First-principles data

Formula & Symmetry & Functional & B$_{0}$ [GPa] \\
\hline
CaSiCl6 & Fm-3m & PET-MAD-S 1.6 (machine-learned potential) & 31 \\
Cu$_{7}$Ag$_{2}$ & P-31m & PBEsol & 153 \\
Pb$_{7}$SSe$_{5}$Te & R3m & PET-OMAD-S (machine-learned potential) & 48 \\
TaRuFeIn & F-43m & HISS & 239 \\